Ni24Ir5 [I-43m] was studied in r2SCAN, where its total magnetic moment per atom equals 0.8 μ_B/atom.
Within r²SCAN+D4, rhombohedral Pt7Te2 [R32] is found to have a total magnetic moment per atom of 0.0 μ_B/atom.
monoclinic LiGaGe3P4 [P2_1/m] was studied in r2SCAN, where its total magnetic moment per atom equals 0.0 μ_B/atom.
orthorhombic Ba2ZrO4 [Pnma] was studied in r²SCAN+rVV10, where its total magnetic moment per atom equals 0.0 μ_B/atom.
Within r2SCAN, rhombohedral MnCo4Pt3 [R-3m] is found to have a total magnetic moment per atom of 1.6 μ_B/atom.
monoclinic Tl4In2Cr3Hf3Se16 [P2] was studied in r2SCAN, where its total magnetic moment per atom equals 0.0 μ_B/atom.
CoNi2Bi2S2 [I212121] was studied in r²SCAN+rVV10 (remark: the magnetic order is undecided), where its total magnetic moment per atom equals 0.1 μ_B/atom.
Within r2SCAN, NaSc5Ir4Au2 [P4/mmm] is found to have a total magnetic moment per atom of 0.0 μ_B/atom.
Within r2SCAN, NaLa4Pd15 [R3m] is found to have a total magnetic moment per atom of 0.0 μ_B/atom.
Ni6Cd3Sn2 [C2/m] was studied in r2SCAN, where its total magnetic moment per atom equals 0.0 μ_B/atom.
Within r2SCAN, tetragonal TaMoS [P4/nmm] is found to have a total magnetic moment per atom of 0.0 μ_B/atom.
cubic Cu3PS4 (copper thiophosphate) [P-43m] was studied in r2SCAN, where its total magnetic moment per atom equals 0.0 μ_B/atom.
CaAu3Ta9Nb2O30 [R3] was studied in r2SCAN, where its total magnetic moment per atom equals 0.0 μ_B/atom.
monoclinic Ag4TeO4(SO4) [Cc] was studied in r2SCAN, where its total magnetic moment per atom equals 0.0 μ_B/atom.
Within r2SCAN, rhombohedral Ba3Tb4O9 [R32] (remark: 4f moments left out) is found to have a total magnetic moment per atom of 0.0 μ_B/atom.
Ba2W3S8 [P321] was studied in r²SCAN+rVV10, where its total magnetic moment per atom equals 0.0 μ_B/atom.
RbHf6Si6Sb4Te2 [I4/mmm] was studied in r²SCAN+rVV10, where its total magnetic moment per atom equals 0.0 μ_B/atom.
Within r²SCAN+rVV10, cubic ordered In0.25Ga0.75As [P-43m] is found to have a total magnetic moment per atom of 0.0 μ_B/atom.
Within r2SCAN, rhombohedral LiAsF6 (lithium hexafluoroarsenate) [R-3] is found to have a total magnetic moment per atom of 0.0 μ_B/atom.
tetragonal Sc15N17 [P4/nmm] was studied in r²SCAN+rVV10, where its total magnetic moment per atom equals 0.0 μ_B/atom.
Within r2SCAN, monoclinic CaAlSiO4F [C2/c] is found to have a total magnetic moment per atom of 0.0 μ_B/atom.
hexagonal CaNi5Pt42 [P-6m2] was studied in r2SCAN, where its total magnetic moment per atom equals 0.3 μ_B/atom.
tetragonal Ni2GaSi2 [I4/mmm] was studied in r2SCAN, where its total magnetic moment per atom equals 0.0 μ_B/atom.
orthorhombic Cs2Ca2BiSb [Pmma] was studied in r²SCAN+rVV10, where its total magnetic moment per atom equals 0.0 μ_B/atom.
Within r2SCAN, SrSiN2 [C2/c] is found to have a total magnetic moment per atom of 0.0 μ_B/atom.
hexagonal CsZr9Se12 [P-62m] was studied in r2SCAN (remark: the magnetic order is undecided), where its total magnetic moment per atom equals 0.2 μ_B/atom.
trigonal CsBaHf6N9 [P312] was studied in r2SCAN, where its total magnetic moment per atom equals 0.0 μ_B/atom.
Within PBEsol, orthorhombic RuSiAsP [Pnma] is found to have a total magnetic moment per atom of 0.0 μ_B/atom.
Within r2SCAN, tetragonal NaSr5GeSe5 [P-42m] is found to have a total magnetic moment per atom of 0.0 μ_B/atom.
Fe2GaB [P-6m2] was studied in r2SCAN, where its total magnetic moment per atom equals 1.0 μ_B/atom.
monoclinic Ta2MoC3 [C2/m] was studied in r2SCAN, where its total magnetic moment per atom equals 0.0 μ_B/atom.
monoclinic Ba7Cu8HgSi16O48 [C2] was studied in HSE06 (remark: the magnetic order is undecided), where its total magnetic moment per atom equals 0.0 μ_B/atom.